EAM (force field) run on FeCoPtNi (space group Pmm2), uniaxial strain ε = +1.6% along [010] finished: average volume per atom = 11.7 Å³ per atom
rev-vdW-DF2 run on WMo3S8 (space group Pmm2), -0.75% biaxial strain in the (010) plane finished: average volume per atom = 17.7 Å³ per atom